r²SCAN + T-matrix and Boltzmann transport gives Ti(C) in 4H-SiC in No. 186 (4H crystal, +2 charged defects at 1E20 cm^-3, Ti relaxes away from the C h-site, interstitial-like with an adjacent vacancy, no scattering by free electrons or holes, direction-averaged) (remark: this method missed its lab check on dopants that give free carriers; the defect's scattering is probably a little low) a lattice contribution to the thermal conductivity at 200 K of 269 W/m·K, a lattice contribution to the thermal conductivity at 400 K of 115 W/m·K and a lattice contribution to the thermal conductivity at 600 K of 79.4 W/m·K.